Crystal & Space group & System & Theory & Remark & Result \\
\hline
AlCp adsorbed on Al/Ir-terminated IrAl(110) & - & - & r²SCAN+rVV10//rev-vdW-DF2 & the same calculation in rev-vdW-DF2 missed its lab check on binding energies & free energy of adsorption with harmonic vibrational contributions at 200 °C and 10 Pa -2.66 eV; free energy of adsorption with harmonic vibrational contributions at 300 °C and 10 Pa -2.41 eV; free energy of adsorption with harmonic vibrational contributions at 400 °C and 10 Pa -2.17 eV \\
gaseous SeMe(iPr) & - & name: isopropyl(methyl)selenium & CCSD(T)//ωB97X-D3(BJ) & not checked against measurements; the ion is at best metastable & adiabatic electron affinity (anion is a weakly bound complex of fragments) -0.58 eV; negative-ion vertical detachment energy (ion made up of loosely held fragments) 1.95 eV \\
In-Ga-Zn oxide (amorphous, 10:1:1 metal atomic ratio) & - & In atom (bonded to 5 O; 3.43 Å from the defect) at interstitial H (charge +1; as a hydroxyl; nearest metals In at 2.5 Å, In at 2.6 Å, In at 2.7 Å, In at 2.9 Å and In at 3.1 Å) & HSE06 on r²SCAN geometries & such values missed their lab check, which had only other elements; a learned potential made the glass; includes a lasting rearrangement of the glass; the sign means little, as η is near 1 & indium-115 quadrupolar coupling C_Q 378 MHz \\
Ni at the Σ3 (111)[1-10] symmetric tilt grain boundary in bcc W & - & 1.44 solute atoms per nm² & DFT-r2SCAN & this method missed its lab check & solute segregation energy from its most stable site in bulk W to the most favourable segregation site (negative for exothermic segregation) -2.06 eV \\
Pt-Ga compound Pt₂Ga₃ & P3̄m1, No. 164 & r2SCAN-optimized geometry & r²SCAN + Boltzmann transport with a constant mean free path & this method missed its lab check & ordinary Hall effect (OHE) coefficient in a weak a-axis magnetic field at 295 K (negative for electrons) 5.04 ×10⁻¹⁰ m³/C; 295 K low-field ordinary Hall coefficient (B along c, electrons negative, holes positive) 3.43 ×10⁻¹⁰ m³/C; low-field ordinary Hall constant at 295 K, averaged over field directions (positive if hole-like) 4.50 ×10⁻¹⁰ m³/C \\
amorphous Si₃N₄ surface with 4.3 NH₂ nm⁻² and 4.3 NH nm⁻² & - & reaction N-H* + MoCl5 → N-MoCl4* + HCl at a full inhibitor layer of benzenethiol (bound by PhSH + NH2* → C6H5S* + NH3; 3.4 per nm²), less one molecule per cell,, 1.16 nm² supercell & HSE06-D3(BJ)//r²SCAN+rVV10 & not checked against measurements; its edge-sharing tetrahedra may be unusually reactive; one patch of a glass that a learned potential made; the slab has a lower form & overall energy change of reaction from isolated reactants to isolated products -1.54 eV \\
O_i defect in amorphous In-Ga-Zn oxide, cation ratio In:Ga:Zn = 1:1:2 & - & site relaxing to a peroxide at q = 0, first O: d(O–Ga) = 1.97, 2.05 Å, second O: d(O–Ga) = 1.92 Å, d(O–Zn) = 1.95 Å & DFT-HSE06 & a learned potential made the glass; not checked against measurements, and a related check on crystals missed; one site in one model; includes a lasting rearrangement of the glass & transition level ε(0/2-) measured from the VBM 1.76 eV \\
low-density a-InGaZnO₄ (ρ = 5.24 g/cm³) & - & Ga atom (bonded to 4 O; 3.36 Å from the defect) at interstitial H (charge -1; as H on metal; nearest metals Zn at 1.6 Å, Zn at 1.8 Å, Zn at 3.3 Å, Ga at 3.4 Å and Ga at 3.7 Å) & DFT-r2SCAN & not checked against measurements; a learned potential made the glass; usually not the lowest form at this charge; without the cell's charged background, about 0.2 eV higher per unit of positive charge; with the core hole its sign may differ & Ga 1s binding energy shift in the initial-state approximation, relative to the Ga mean in the pristine film -0.20 eV; Ga 1s binding energy shift in the initial-state approximation, relative to the same atom without the defect 0.05 eV \\
hydrogenated amorphous SiCN with 39 atomic percent hydrogen (simulated as Si₃₆N₂₂C₂₈H₅₄) & - & reaction Si-H + HBr → Si-Br + H2 of one molecule with one Si-H bond, for one reaction site picked to give a low-energy transition state, where H bonded to 1 Si is displaced from Si bonded to 1 H, 1 N and 2 C, breaking a 1.5 Å bond & r²SCAN on r²SCAN+rVV10 geometries & barely checked against measurements; the glass is a bond-switching model; probably about 0.2 eV too low, to judge by coupled cluster on molecules; the highest of 2 saddles & reaction barrier measured from the free molecule and the empty glass 0.63 eV; activation barrier ΔE‡ referenced to the molecule's most stable precursor state at the bond 0.71 eV \\
the reaction CH3CH2CH2C* → CH3CH2CHC* + H* on Si-terminated CoSi2(111) & - & - & rev-vdW-DF2 & this method missed its lab check & activation energy from the adsorbed reactant 0.79 eV \\
HfO₂ in the antipolar Pbca structure, dual-substituted on the cation sublattice with 6.25% La and 3.12% Mo & - & zero stress, one Hf₂₉La₂MoO₆₄ special quasirandom structure (SQS) & r²SCAN+rVV10 & - & effective coordination number of O 3.3; mean bond length at O sites 2.130 Å \\
amorphous In-Ga-Zn oxide (In:Ga:Zn = 2:1:1) & - & In atom (bonded to 5 O; to 4 O without the defect; 2.53 Å from the defect) at interstitial H (charge -1; as a hydroxyl; nearest metals In at 2.5 Å, In at 2.7 Å, Zn at 2.7 Å, In at 2.8 Å and Ga at 3.0 Å) & DFT-r2SCAN & such values missed their lab check, which had only other elements; a learned potential made the glass; metals trap two of the electrons, and in HSE06 such forms are almost never as stable as charge +1; includes a lasting rearrangement of the glass & indium-115 quadrupolar coupling C_Q 141 MHz; asymmetry parameter η of the electric field gradient tensor 0.49 \\
TiSi2 & Fddd & P trapped at a vacancy of Ti & r²SCAN+rVV10 on rescaled r²SCAN geometries & not checked against measurements; a lower, broken-up form of the interstitial isn't counted & base-10 logarithm of the number of vacancies per host atom needed to bind half of the phosphorus atoms at 100 °C -30.5; base-10 logarithm of the number of vacancies per host atom needed to bind half of the phosphorus atoms at 400 °C -17.0; base-10 logarithm of the number of vacancies per host atom needed to bind half of the phosphorus atoms at 800 °C -10.7 \\
process CF₂ClCF₂Cl(g) + e⁻ → CF₂ClCF₂(g) + Cl⁺(g) + 2e⁻ & - & parent molecule: 1,2-dichlorotetrafluoroethane & B2GP-PLYP-D3(BJ)//ωB97X-D3(BJ) & this method's mean absolute error is over its lab check's limit & thermodynamic energy threshold E_thr at 0 K 16.33 eV \\
gas-phase reaction SiF3CH3 → CH3 + SiF3 & - & - & rev-vdW-DF2//PBE0-D3(BJ) & - & enthalpy of reaction at 298 K 404.0 kJ mol⁻¹ \\
gas-phase reaction Si(CH3)3(OCH3) + Si(OH)(OSiH3)3 → Si(OH)(CH3)3 + Si(OCH3)(OSiH3)3 & - & second reactant: a molecular model of a lone silanol; surface modeled: silica & transition-state theory with Eckart tunneling on r²SCAN-D4//ωB97X-D3(BJ) & not checked against measurements; part of the path wasn't followed, so the barrier may be higher & log10 k_HPL at 100 °C (k in cm³/molecule/s) -29.3; log10 k_HPL at 200 °C (k in cm³/molecule/s) -27.0; log10 k_HPL at 300 °C (k in cm³/molecule/s) -25.4; log10 k_HPL at 400 °C (k in cm³/molecule/s) -24.3 \\
conversion of adsorbed N₂H₄ and adsorbed bromine into adsorbed NH₂NH and adsorbed HBr on Mo(111) & - & - & rev-vdW-DF2 & not checked against measurements & ΔE_r (each adsorbed species calculated separately) 1.34 eV \\
one Sc atom on a freestanding ML h-BN membrane with a tetra-vacancy (N site and its three nearest-neighbour sites empty) & - & transition state for permeation through the layer & r²SCAN+rVV10 & - & distortion energy of the sheet 1.14 eV \\
amorphous HfO₂ with 6.7 OH/nm² & - & tricarbonyl(trimethylenemethane)ruthenium adsorbed on a full inhibitor layer of bis(dimethylamino)dimethylsilane (bound by SiMe2(NMe2)2 + H* → SiC4H12N* + C2H7N; 1.7 per nm²), 1.19 nm² supercell & transition-state theory on ωB97M-V//r²SCAN+rVV10 & not checked against measurements; one patch of a glass that a learned potential made; with estimated vibrations & decadic logarithm of the molecular desorption rate constant in s⁻¹ at 150 °C 11.3; decadic logarithm of the molecular desorption rate constant in s⁻¹ at 250 °C 12.5 \\
polar orthorhombic Pca2_1 phase of HfO₂ with 12.5% of its cations replaced by La clustered on neighbouring sites and 3.12% of its O sites vacant for charge compensation & - & 0 GPa, relaxed Hf₂₈La₄O₆₂ supercell, single domain, 1-axis on the long axis, 3-axis on the polarization vector as defined from cubic fluorite & DFT-HSE06 & not checked against measurements; the polar phase is strongly distorted; functionals disagree widely & effective thin-film piezoelectric constant d33,f, clamped in plane, along c -1.48 pm/V \\
layer of I adatoms on the (0001) surface of Co & - & surface cell area 0.85 nm² & rev-vdW-DF2 & not checked against measurements & E_f per adsorbate at 1.2 nm⁻² (average, referenced to I2(g)) -2.14 eV; E_f per adsorbate at 2.4 nm⁻² (average, referenced to I2(g)) -2.13 eV; E_f per adsorbate at 3.5 nm⁻² (average, referenced to I2(g)) -2.14 eV; E_f per adsorbate at 4.7 nm⁻² (average, referenced to I2(g)) -2.15 eV; E_f per adsorbate at 5.9 nm⁻² (average, referenced to I2(g)) -1.95 eV; E_f per adsorbate at 7.1 nm⁻² (average, referenced to I2(g)) -1.75 eV \\
aqueous conversion of [TiO(OH)3]⁻ (tetrahedral, singlet) to [Ti(OH)5]⁻ (trigonal bipyramidal, singlet) & - & balanced with H2O(l) & ωB97M-V/SMD//B3LYP-D4 with no outer waters & not checked against measurements & standard Gibbs free energy change at 25 °C 22.7 kJ mol⁻¹ \\
gas-phase ion-pair formation e⁻ + TaCl4(OEt) → TaCl4⁻ + OEt⁺ (rearranged) + e⁻ & - & - & B2GP-PLYP-D3(BJ)//ωB97X-D3(BJ) & not checked against measurements; a ground state's spin is unsure & thermodynamic energy threshold E_thr at 0 K 8.83 eV \\
an isolated pair of neutral Xe and Ta atoms & - & lowest electronic state found, spin-unrestricted & scalar-relativistic r²SCAN & - & ⟨S**2⟩ at r = 0.9 Å 0.76; ⟨S**2⟩ at r = 1 Å 0.76; ⟨S**2⟩ at r = 1.1 Å 0.76; ⟨S**2⟩ at r = 1.2 Å 0.77; ⟨S**2⟩ at r = 1.3 Å 0.75; ⟨S**2⟩ at r = 1.4 Å 0.76 \\